{"formula": "gas-phase reaction MoF5(NCO) → MoF5 + NCO", "xc": "a collision-limit estimate on ωB97M-V//PBE0-D3(BJ)", "remark": "not checked against measurements", "log10 of an upper bound on the high-pressure rate constant in s⁻¹ (200 °C)": -3.7, "log10 of an upper bound on the high-pressure rate constant in s⁻¹ (300 °C)": 0.3, "log10 of an upper bound on the high-pressure rate constant in s⁻¹ (400 °C)": 3.2}
{"formula": "the gas-phase reaction W(iBu)Cl5 → WCl5 + iBu", "xc": "a collision-limit estimate on CCSD(T)//PBE0-D3(BJ)", "remark": "not checked against measurements; spin-orbit coupling is treated only roughly", "log10 of an upper bound on the high-pressure rate constant in s⁻¹ (200 °C)": 8.9, "log10 of an upper bound on the high-pressure rate constant in s⁻¹ (300 °C)": 10.9, "log10 of an upper bound on the high-pressure rate constant in s⁻¹ (400 °C)": 12.3}
{"formula": "gas-phase reaction Sr(OiPr)2 → Sr(OiPr) + OiPr", "xc": "a collision-limit estimate on ωB97M(2)//PBE0-D3(BJ)", "remark": "not checked against measurements", "log10 of an upper bound on the high-pressure rate constant in s⁻¹ (200 °C)": -23.6, "log10 of an upper bound on the high-pressure rate constant in s⁻¹ (300 °C)": -16.3, "log10 of an upper bound on the high-pressure rate constant in s⁻¹ (400 °C)": -11.1}
{"formula": "the gas-phase reaction GeF2(OH)2 → GeF2(OH) + OH", "xc": "a collision-limit estimate on PBE0-D3(BJ)", "remark": "not checked against measurements", "log10 of an upper bound on the high-pressure rate constant in s⁻¹ (200 °C)": -27.7, "log10 of an upper bound on the high-pressure rate constant in s⁻¹ (300 °C)": -19.7, "log10 of an upper bound on the high-pressure rate constant in s⁻¹ (400 °C)": -14.0}
{"formula": "the gas-phase reaction Rh(hfac)(chd) → Rh(chd) + hfac", "case": "chd: 1,3-cyclohexadiene, hfac: hexafluoroacetylacetonato", "xc": "a collision-limit estimate on ωB97M(2)//PBE0-D3(BJ)", "remark": "not checked against measurements; a structure keeps a stray imaginary mode", "log10 of an upper bound on the high-pressure rate constant in s⁻¹ (200 °C)": -34.2, "log10 of an upper bound on the high-pressure rate constant in s⁻¹ (300 °C)": -24.4, "log10 of an upper bound on the high-pressure rate constant in s⁻¹ (400 °C)": -17.5}
{"formula": "gas-phase reaction ZnMe2(NHMe2) → ZnMe2 + HNMe2", "xc": "a collision-limit estimate on CCSD(T)//PBE0-D3(BJ)", "remark": "not checked against measurements", "log10 of an upper bound on the high-pressure rate constant in s⁻¹ (200 °C)": 12.0, "log10 of an upper bound on the high-pressure rate constant in s⁻¹ (300 °C)": 12.9}
{"formula": "gas-phase reaction Mo(OEt)6 → Mo(OEt)5 + OEt", "xc": "a collision-limit estimate on r²SCAN-D4//PBE0-D3(BJ)", "remark": "not checked against measurements", "log10 of an upper bound on the high-pressure rate constant in s⁻¹ (200 °C)": -5.7, "log10 of an upper bound on the high-pressure rate constant in s⁻¹ (300 °C)": -1.0, "log10 of an upper bound on the high-pressure rate constant in s⁻¹ (400 °C)": 2.3}
{"formula": "gas-phase reaction WCl5(OMe) → WCl5 + OMe", "xc": "a collision-limit estimate on CCSD(T)//PBE0-D3(BJ)", "remark": "not checked against measurements; spin-orbit coupling is treated only roughly", "log10 of an upper bound on the high-pressure rate constant in s⁻¹ (200 °C)": -11.6, "log10 of an upper bound on the high-pressure rate constant in s⁻¹ (300 °C)": -6.4, "log10 of an upper bound on the high-pressure rate constant in s⁻¹ (400 °C)": -2.7}
{"formula": "gas-phase reaction GaH2(OMe) → GaH2 + OMe", "xc": "a collision-limit estimate on PBE0-D3(BJ)", "remark": "not checked against measurements", "log10 of an upper bound on the high-pressure rate constant in s⁻¹ (200 °C)": -22.9, "log10 of an upper bound on the high-pressure rate constant in s⁻¹ (300 °C)": -15.8, "log10 of an upper bound on the high-pressure rate constant in s⁻¹ (400 °C)": -10.8}
{"formula": "gas-phase reaction SnEt2 → SnEt + Et", "xc": "a collision-limit estimate on r²SCAN-D4//PBE0-D3(BJ)", "remark": "not checked against measurements", "log10 of an upper bound on the high-pressure rate constant in s⁻¹ (200 °C)": -1.4, "log10 of an upper bound on the high-pressure rate constant in s⁻¹ (300 °C)": 2.3, "log10 of an upper bound on the high-pressure rate constant in s⁻¹ (400 °C)": 4.9}
{"formula": "gas-phase reaction ZnCl2(py) → ZnCl2 + pyridine", "case": "py: pyridine", "xc": "a collision-limit estimate on ωB97M-V//PBE0-D3(BJ)", "remark": "not checked against measurements", "log10 of an upper bound on the high-pressure rate constant in s⁻¹ (200 °C)": 5.8, "log10 of an upper bound on the high-pressure rate constant in s⁻¹ (300 °C)": 7.8, "log10 of an upper bound on the high-pressure rate constant in s⁻¹ (400 °C)": 9.3}
{"formula": "the gas-phase reaction BHCl2 → BHCl + Cl", "xc": "a collision-limit estimate on PBE0-D3(BJ)", "remark": "not checked against measurements", "log10 of an upper bound on the high-pressure rate constant in s⁻¹ (200 °C)": -38.6, "log10 of an upper bound on the high-pressure rate constant in s⁻¹ (300 °C)": -28.9, "log10 of an upper bound on the high-pressure rate constant in s⁻¹ (400 °C)": -22.1}
{"formula": "gas-phase reaction Lu(NEt2)3 → Lu(NEt2)2 + NEt2", "xc": "a collision-limit estimate on ωB97M-V//PBE0-D3(BJ)", "remark": "not checked against measurements", "log10 of an upper bound on the high-pressure rate constant in s⁻¹ (200 °C)": -19.5, "log10 of an upper bound on the high-pressure rate constant in s⁻¹ (300 °C)": -12.5, "log10 of an upper bound on the high-pressure rate constant in s⁻¹ (400 °C)": -7.6}
{"formula": "gas-phase reaction Rh(MeCp)(CO)2 → Rh(CO)2 + MeCp", "xc": "a collision-limit estimate on CCSD(T)//PBE0-D3(BJ)", "remark": "not checked against measurements", "log10 of an upper bound on the high-pressure rate constant in s⁻¹ (200 °C)": -22.3, "log10 of an upper bound on the high-pressure rate constant in s⁻¹ (300 °C)": -14.8, "log10 of an upper bound on the high-pressure rate constant in s⁻¹ (400 °C)": -9.5}
{"formula": "gas-phase reaction SiMe3(NEt2) → SiMe3 + NEt2", "xc": "a collision-limit estimate on ωB97M-V//PBE0-D3(BJ)", "remark": "not checked against measurements", "log10 of an upper bound on the high-pressure rate constant in s⁻¹ (200 °C)": -24.3, "log10 of an upper bound on the high-pressure rate constant in s⁻¹ (300 °C)": -16.7, "log10 of an upper bound on the high-pressure rate constant in s⁻¹ (400 °C)": -11.3}
{"formula": "gas-phase reaction BMe(OH)2 → BMe(OH) + OH", "xc": "a collision-limit estimate on ωB97M(2)//PBE0-D3(BJ)", "remark": "not checked against measurements", "log10 of an upper bound on the high-pressure rate constant in s⁻¹ (200 °C)": -49.7, "log10 of an upper bound on the high-pressure rate constant in s⁻¹ (300 °C)": -37.8, "log10 of an upper bound on the high-pressure rate constant in s⁻¹ (400 °C)": -29.5}
{"formula": "gas-phase reaction ZnCl(NiPr2) → ZnCl + NiPr2", "xc": "a collision-limit estimate on r²SCAN-D4//PBE0-D3(BJ)", "remark": "not checked against measurements", "log10 of an upper bound on the high-pressure rate constant in s⁻¹ (200 °C)": -11.8, "log10 of an upper bound on the high-pressure rate constant in s⁻¹ (300 °C)": -6.5, "log10 of an upper bound on the high-pressure rate constant in s⁻¹ (400 °C)": -2.8}
{"formula": "the gas-phase reaction SeMeI → SeMe + I", "xc": "a collision-limit estimate on CCSD(T)//PBE0-D3(BJ)", "remark": "not checked against measurements; spin-orbit coupling is treated only roughly", "log10 of an upper bound on the high-pressure rate constant in s⁻¹ (200 °C)": -3.2, "log10 of an upper bound on the high-pressure rate constant in s⁻¹ (300 °C)": 0.1, "log10 of an upper bound on the high-pressure rate constant in s⁻¹ (400 °C)": 2.4}
{"formula": "the gas-phase reaction [Lu(OiPr)3]2 → 2 Lu(OiPr)3", "xc": "a collision-limit estimate on ωB97M(2)//PBE0-D3(BJ)", "remark": "not checked against measurements", "log10 of an upper bound on the high-pressure rate constant in s⁻¹ (200 °C)": -11.2, "log10 of an upper bound on the high-pressure rate constant in s⁻¹ (300 °C)": -5.0, "log10 of an upper bound on the high-pressure rate constant in s⁻¹ (400 °C)": -0.6}
{"formula": "gas-phase reaction BMe2(tBu) → BMe2 + tBu", "xc": "a collision-limit estimate on r²SCAN-D4//PBE0-D3(BJ)", "remark": "not checked against measurements", "log10 of an upper bound on the high-pressure rate constant in s⁻¹ (200 °C)": -18.0, "log10 of an upper bound on the high-pressure rate constant in s⁻¹ (300 °C)": -11.3, "log10 of an upper bound on the high-pressure rate constant in s⁻¹ (400 °C)": -6.7}
{"formula": "the gas-phase reaction TeMe(iBu) → TeMe + iBu", "xc": "a collision-limit estimate on r²SCAN-D4//PBE0-D3(BJ)", "remark": "not checked against measurements; spin-orbit coupling is treated only roughly", "log10 of an upper bound on the high-pressure rate constant in s⁻¹ (200 °C)": -2.3, "log10 of an upper bound on the high-pressure rate constant in s⁻¹ (300 °C)": 1.4, "log10 of an upper bound on the high-pressure rate constant in s⁻¹ (400 °C)": 4.1}
{"formula": "gas-phase reaction BMe3(PMe3) → BMe3 + PMe3", "xc": "a collision-limit estimate on CCSD(T)//PBE0-D3(BJ)", "remark": "not checked against measurements", "log10 of an upper bound on the high-pressure rate constant in s⁻¹ (200 °C)": 11.5, "log10 of an upper bound on the high-pressure rate constant in s⁻¹ (300 °C)": 12.8}
{"formula": "gas-phase reaction InH2Br → InH2 + Br", "xc": "a collision-limit estimate on ωB97M-V//PBE0-D3(BJ)", "remark": "not checked against measurements", "log10 of an upper bound on the high-pressure rate constant in s⁻¹ (200 °C)": -22.9, "log10 of an upper bound on the high-pressure rate constant in s⁻¹ (300 °C)": -16.1, "log10 of an upper bound on the high-pressure rate constant in s⁻¹ (400 °C)": -11.4}
{"formula": "the gas-phase reaction TiCp(OtBu)3 → TiCp(OtBu)2 + OtBu", "xc": "a collision-limit estimate on r²SCAN-D4//PBE0-D3(BJ)", "remark": "not checked against measurements", "log10 of an upper bound on the high-pressure rate constant in s⁻¹ (200 °C)": -18.8, "log10 of an upper bound on the high-pressure rate constant in s⁻¹ (300 °C)": -11.9, "log10 of an upper bound on the high-pressure rate constant in s⁻¹ (400 °C)": -7.0}